Calculated properties

compound & space group & system & functional & remark & result \\
\hline
β-silicon carbide & - & carbon–nitrogen defect pair (C$_{\mathrm{Si}}$–N$_{\mathrm{C}}$), 3C polytype, charge 0, spin 1/2, about C3v symmetry, nucleus: Si with 4 C at 1.87 to 1.94 Å, 3.05 Å from the atom with the most spin, mean of 6 alike & HSE & the isotropic part lacks core polarization & smallest-magnitude principal value of the ²⁹Si hyperfine tensor -10.2 MHz; ²⁹Si A-tensor principal component of second-largest magnitude -10.9 MHz; silicon-29 hyperfine interaction along the principal axis of strongest coupling -16.6 MHz \\
wurtzite GaN & P63mc & Mn on Ga's site next to interstitial F, charge +1, spin 1, about Cs symmetry, nucleus: Mn with 1 F at 1.85 Å and 4 N at 1.87 to 1.91 Å, part of the defect and with the most spin & r²SCAN on HSE06 geometries & transition-metal guests' couplings missed their lab check; may be spin-contaminated; the orbital term is left out, and may be large & ⁵⁵Mn isotropic hyperfine coupling constant -66.3 MHz; uniaxial hyperfine parameter b of manganese-55 (defined by A∥ = a + 2b) 8.48 MHz \\
C-type yttrium oxide & - & silicon–silicon defect pair (Si$_{\mathrm{Y}}$–Si$_{\mathrm{Y}}$), charge +1, spin 1/2, on the Y site with 6 O at a mean 2.28 Å and the Y site with 6 O at a mean 2.28 Å, about C1 symmetry, nucleus: O with 4 Y at 2.22 to 2.39 Å, 2.39 Å from the atom with the most spin & HSE & this charge is never the stable one & l = 1 component of the spin population in the atom's PAW sphere 0.014 electrons \\
unfunctionalized MgO(100) & - & ordered monolayer of the thiol C8H18S (R-SH → RS* + H*, R = octyl, H* on a surface anion), molecular coverage 4.55 nm⁻², 2 per periodic cell & r²SCAN+rVV10 on rev-vdW-DF2 geometries & this kind of calculation missed its lab check; such changes were mostly too negative; protons moved, so the layer isn't quite the equation's product & ΔΦ (vacuum level shift, no band bending) 0.74 eV \\
diamond-cubic Ge & Fd-3m & N on Ge's site next to Sn on Ge's site, in its lowest form at each charge & HSE & - & change in defect formation energy at -1.5% volumetric strain under hydrostatic deformation, charge state +1, Fermi level at the VBM -106 meV; change in defect formation energy at +1.5% volumetric strain under hydrostatic deformation, charge state +1, Fermi level at the VBM 101 meV; ΔE$_f$ at -2% biaxial strain in the (001) plane, lowest-energy defect orientation, q = +1, E$_F$ = E$_{VBM}$ -102 meV; ΔE$_f$ at +2% biaxial strain in the (001) plane, lowest-energy defect orientation, q = +1, E$_F$ = E$_{VBM}$ 335 meV; ΔE$_{form}$ (-1% strain, uniaxial stress ∥ [110], q = +1, E$_F$ at VBM, most stable orientation) 18 meV; ΔE$_{form}$ (+1% strain, uniaxial stress ∥ [110], q = +1, E$_F$ at VBM, most stable orientation) 82 meV \\
Al3 As4 In1 & P$\bar{4}$3m & molybdenum interstitial, chemically ordered alloy & G₀W₀@r²SCAN + r²SCAN relaxation energies & a lower state may be missing; less sure for a partly filled d or f shell; not converged with the cell's size; not checked against measurements & (+/0) defect level above the top of the valence band 1.11 eV \\
NbSi$_2$ (niobium disilicide) & P6$_2$22 & yttrium-for-silicon substitution, element-rich limits at μ$_i$ = μ$_i$(pure element) or where a vacancy formation energy reaches zero, other compounds neglected & optB86b-vdW on r²SCAN geometries & not checked against measurements & solution energy of Y under Nb-rich conditions, relative to bulk Y 1.78 eV; solution energy of Y under Si-rich conditions, relative to bulk Y 2.58 eV \\
HfZrO$_4$ (HZO) & Pc & nitrogen interstitial, overall spin moment 1 μB when the defect charge is -2, 0 μB when it is -3 & HISS & one charge is never the lowest (negative U); the same atoms are lower as another defect & mass-weighted lattice relaxation ΔQ between the -2 and -3 charge states 3.65 amu^½ Å; ΔR$_{max}$ between charge states -2 and -3 0.18 Å \\
freestanding (001)-oriented monoclinic ZrO$_2$ (P21/c) thin film with a thickness of 6 cation layers & - & 2×1 surface cell, unpassivated surfaces, 1 Nb_Zr and 1 N_O co-doping per 54 Å² supercell, dopants in the central layers of the slab & one-shot HSE06 on r²SCAN+rVV10 orbitals and geometries & not checked against measurements; the k-mesh can miss a band edge & ionization energy of the surface with the higher vacuum level 8.73 eV; lower of the two faces' vacuum levels minus the valence band edge energy 8.56 eV; higher-vacuum-level-side electron affinity 3.91 eV; depth of the conduction band minimum below the lower of the two surface vacuum levels 3.74 eV; calculated energy band gap (counting any surface states) 4.82 eV \\
reaction Ru(C2H5)Cp(CO)2* → Ru(C2H5)(CO)2* + (Cp)* on Ru(0001) precovered with 5.0 O per nm² & - & slab area 1.59 × 10⁻¹⁴ cm² per cell & RPBE//rev-vdW-DF2 & the barrier may be too high, as the path starts above the reactants' lowest state; DFT didn't follow the whole path & transition-state energy relative to the gas-phase reactant 1.47 eV \\
a bilayer of ZrSSe (Se-Zr-S from the bottom) on ZrS2 midway between AbC AbC and AbC BcA stacking & - & sites lettered from the bottom, anions in capitals, strained to a common lattice & optB86b-vdW & not checked against measurements; sensitive to the choice of valence shells & E$_{rel}$ (reference: AbC AbC stacking) 29.35 meV per unit cell; vertical separation between the closest atomic planes of neighboring layers 3.121 Å \\
AlI$_3$(ad) → AlI$_2$(ad) + I(ad) on Al/Co-terminated CoAl(110) precovered with 14.3 × 10¹⁴ Al atoms/cm² & - & slab area 0.91 × 10⁻¹⁴ cm² per cell & RPBE//rev-vdW-DF2 & - & forward barrier E$_a$,fwd, referenced to the adsorbed reactant 0.06 eV; transition-state energy relative to the gas-phase reactant -1.82 eV; ΔE$_a$,app (covered − clean), with gas-phase reference states 0.16 eV \\
otherwise uncovered (110) surface of GaAs & - & reaction In(CH3)2* → InCH3* + CH3* (decomposition of an adsorbed fragment; the group's CH3 moves to a surface Ga atom that is three or more bonds from its site, and its In atom bonds to a surface As atom that is two bonds from its site) at two bonded surface atoms (Ga-CH3 and As-In(CH3)2), slab model with a 1.35 nm² lateral cell & rev-vdW-DF2//r²SCAN+rVV10 & r2SCAN+rVV10 missed its lab check on barriers; the saddle covers only part of the step; the surface rearranged as it relaxed & barrier height with respect to the start of the path 0.28 eV \\
gaseous GaH2(OiPr) & - & name: dihydrido(isopropoxo)gallium & G0W0@ωB97X-D3(BJ)//ωB97X-D3(BJ) & not checked against measurements & IE of occupied level 14, numbered from the top with degenerate levels merged 24.3 eV; IE of occupied level 15, numbered from the top with degenerate levels merged 26.5 eV; IE of occupied level 16, numbered from the top with degenerate levels merged 30.2 eV \\
elementary step SiH(CH$_3$)$_3$* → SiH(CH$_3$)$_2$* + CH$_3$* on Ir(111) at an Si precoverage of 7.8 nm⁻² & - & slab area 1.03 × 10⁻¹⁴ cm² per cell & RPBE//rev-vdW-DF2 & the reactant is unbound in this method, so this means little & forward barrier E$_a$,fwd, referenced to the adsorbed reactant 1.43 eV \\
quartz (silica) & P3$_2$21 & lead-for-silicon substitution, charge -1, spin 1/2, about C1 symmetry, nucleus: Pb with 4 O at 2.10 to 2.18 Å, part of the defect and with the most spin & HSE & - & net spin within the atom's Voronoi cell 0.331 electrons; atomic s spin population ρ$_s$ (PAW sphere) 0.271 electrons; l = 1 component of the spin population in the atom's PAW sphere -0.007 electrons; d-projected spin magnetization within the atom's PAW sphere 0.005 electrons \\
am-Ga$_2$O$_3$ & - & O atom (neighbours Ga at 1.81 Å (which has 4 O), Ga at 1.83 Å (4 O)), sample 5, generated by quenching, no defect introduced, smeared by 1 eV, energy axis anchored to the peak position measured for ZnO & r²SCAN with half a core hole & not checked against measurements; a learned potential made the glass & σ$_{peak}$ (O K-edge absorption, 1st of 3 peaks) 1.20 Mb; oxygen K-edge photoabsorption cross section at peak 2 of 3 0.89 Mb; O K-edge NEXAFS cross section at the 3rd of 3 maxima 0.43 Mb \\
TiSi$_2$ (titanium disilicide) & Cmcm & C49 phase (a < c < b setting), shear on the (010) plane in the [100] direction, remaining stress components relaxed to zero & r²SCAN & past the first instability in r2SCAN & bond distance r_Ti–Si (bond with the largest elongation, shear strain 21%) 3.087 Å; bond distance r_Ti–Si (bond with the largest elongation, shear strain 22.8%) 3.190 Å; bond distance r_Ti–Si (bond with the largest elongation, shear strain 24.5%) 3.433 Å \\
interstitial F in a stack of amorphous HfO2 between Ru(0001) electrodes & - & 7.4 Å from the electrode's outer plane at interface 1, in the amorphous HfO2, 10.5×10¹³ per cm² & r²SCAN & one site in one model; includes another atom's leaving its site; includes a wider rearrangement of the stack; only one void was searched; not checked against measurements & formation energy at the metal gate Fermi level, chemical potential from F$_2$ molecules -4.75 eV \\
layered hexagonal AlN alloyed with Mg and W (6.25% and 2.08% of the cation sublattice, respectively), flat layers imposed & - & unstressed, disorder represented by a single Al$_{44}$Mg$_3$WN$_{48}$ quasirandom cell & HSE06 on r²SCAN+rVV10 geometries & not checked against measurements & total energy difference with respect to the wurtzite phase 170.0 meV per formula unit \\
hydroxylated ($\bar{1}$11) face of monoclinic-phase ZrO$_2$ bearing 4.5 bridging OH groups per square nanometer & - & F atom (bonded to Cl) of intact adsorbed ClF3, coverage = 0.75/nm2 & r²SCAN on r²SCAN+rVV10 geometries & at best metastable, as a reacted form is lower; less sure, as electrons probably drifted into a level that the hole pulls down & F Bader charge (core-hole state, incl. hole charge) 0.08 e; Bader electron gain ΔN of the adsorbate in response to core ionization (overestimates the transferred charge) 0.44 \\
tetragonal Hf$_{0.5}$Zr$_{0.5}$O$_2$:Mg,Ta (P42/nmc, 3.12% Mg and 6.25% Ta relative to all cations) & - & unstressed, disorder represented by a single Zr$_{15}$Hf$_{14}$Ta$_2$MgO$_{64}$ quasirandom cell & r²SCAN+rVV10 & the tetragonal cell is distorted, and is tetragonal only on average; the atoms moved further after the cell was relaxed, which leaves some stress & effective coordination of Mg atoms 5.1; average bond distance of Mg to its bonded neighbors 2.092 Å; effective coordination of O atoms 3.2; average bond distance of O to its bonded neighbors 2.126 Å \\
a-In-Zn-O (cation ratio In:Zn = 1:1) & - & O atom (bonded to 2 In and 2 Zn; 2.83 Å from the defect) at interstitial H (charge +1; as a hydroxyl; nearest metals In at 2.6 Å, In at 2.7 Å, In at 2.8 Å, Zn at 3.0 Å and In at 3.1 Å) & r²SCAN & such values missed their lab check; a learned potential made the glass & ¹⁷O quadrupolar coupling constant C_Q -2.07 MHz; EFG asymmetry parameter η 0.59 \\
amorphous mixed oxide of indium, gallium and zinc in the atomic proportions 1:2:1 & - & In atom (bonded to 6 O; 3.53 Å from the defect) at an O vacancy (charge 0; the missing O was bonded to 1 In, 1 Ga and 1 Zn; nearest metals In at 1.3 Å, Ga at 1.7 Å, Zn at 3.2 Å, In at 3.4 Å and Zn at 3.5 Å) & r²SCAN & such values missed their lab check, which had only other elements; a learned potential made the glass; includes a lasting rearrangement of the glass & C_Q(¹¹⁵In) 225 MHz; EFG asymmetry parameter η 0.43 \\
a-In-Zn-O (cation ratio In:Zn = 5:1) & - & O atom (bonded to 1 In and 3 Zn; 3.92 Å from the defect) at interstitial H (charge -1; as a hydroxyl; nearest metals Zn at 2.5 Å, Zn at 2.7 Å, In at 2.8 Å, In at 2.8 Å and In at 2.9 Å) & HSE06 on r²SCAN geometries & such values missed their lab check; a learned potential made the glass; it may ionize in a larger cell; metals trap two of the electrons, and in HSE06 such forms are almost never as stable as charge +1 & ¹⁷O quadrupolar coupling constant C_Q 2.83 MHz \\
an α-In2Se3-type monolayer of GaInTe3 (Te-Ga-Te-In-Te from the bottom) & - & the polar form is the one with its fourfold metal below, in a form that is polar, but stacked as AbBaC, on the polar form's lattice & r²SCAN+rVV10 & not checked against measurements; the gap closes away from the polar form, so it's sensitive to the k-mesh & total energy referenced to the polar state 10.65 meV per 5-atom cell \\
C (carbon) & Fd$\bar{3}$m & beryllium–germanium defect pair (Be$_{\mathrm{C}}$–Ge$_{\mathrm{C}}$), charge -1, spin 1/2, about C3v symmetry, nucleus: C with 3 C at 1.51 to 1.53 Å and 1 Be at 1.61 Å, 2.52 Å from the atom with the most spin, mean of 3 alike & r²SCAN on HSE06 geometries & in a test radical the isotropic part was over 25% off the all-electron value & ¹³C Fermi contact term a 25.3 MHz; dipolar ¹³C hyperfine coupling constant T (A∥ = a$_{iso}$ + 2T) 8.73 MHz \\
fluorinated alpha-Al$_2$O$_3$(0001), 10.2 F/nm² & - & ligand transfer F* + AlCl(CH3)2 → CH3* + AlFCl(CH3), which hands CH3 to a top Al atom (originally bonded to 2 O and 2 F), periodic surface cell, 1.37 nm² in area & HSE06-D3(BJ)//r²SCAN+rVV10 & r2SCAN+rVV10 missed its lab check on barriers; a higher saddle may lie on the way; a more strongly bound state lies off this path; the starting site has a lower form & effective barrier including desorption, defined as the largest rise from any state to a later state 1.37 eV \\
c-boron nitride & - & silicon interstitial, ground-state configuration along the migration path & HSE & a rival form or path lies close; not checked against measurements & min eig(P$_{ij}$), elastic dipole tensor, q = +2, E$_F$ − E$_{VBM}$ = 0 (positive for expansion) 36.0 eV; P$_2$ (principal elastic dipole components ordered P$_1$ ≤ P$_2$ ≤ P$_3$, positive = expansive), q = +2, E$_F$ = E$_{VBM}$ 37.2 eV; largest principal value of the elastic dipole tensor in charge state +2 with the Fermi level at the VBM (positive for lattice expansion) 63.7 eV \\
monoclinic HfO2 & P21/c & Ba on Hf's site next to interstitial F, in its lowest form at each charge & HSE & not checked against measurements & min eig(P$_{ij}$), elastic dipole tensor, q = -3, E$_F$ − E$_{VBM}$ = 0 (positive for expansion) 25.7 eV; P$_2$ (principal elastic dipole components ordered P$_1$ ≤ P$_2$ ≤ P$_3$, positive = expansive), q = -3, E$_F$ = E$_{VBM}$ 28.6 eV; largest principal value of the elastic dipole tensor in charge state -3 with the Fermi level at the VBM (positive for lattice expansion) 40.4 eV \\
wurtzite aluminum nitride & - & beryllium–germanium defect pair (Be$_{\mathrm{Al}}$–Ge$_{\mathrm{Al}}$), charge +1, spin 1/2, about C1 symmetry, nucleus: N with 3 Al at 1.88 to 1.89 Å, with the most spin & r²SCAN on HSE06 geometries & in a test radical the isotropic part was over 25% off the all-electron value & ¹⁴N Fermi contact hyperfine constant 42.8 MHz; axial part b of the ¹⁴N hyperfine interaction (A∥ = a$_{iso}$ + 2b) 34.1 MHz \\
clean anatase TiO$_2$(101) & - & C atom (in CH3Al; bonded to 3 H and Al) of the adsorbed product of the step AlMe2* → AlMe* + Me* (earlier: AlMe3 monomer dissociates at its bond to Me), coverage = 0.86/nm2 & r²SCAN ΔSCF on r²SCAN+rVV10 geometries & not checked against measurements; the product may have lower forms & C 1s core-level shift with respect to C bound to 3 H and Al in gaseous TMA -0.52 eV; C 1s core-electron binding-energy shift excluding final-state relaxation, relative to C coordinated by 3 H and Al in gas-phase AlMe₃ 0.81 eV; ΔBE_final(C 1s) vs. gas-phase AlMe3, C with 3 H and Al neighbours -1.33 eV \\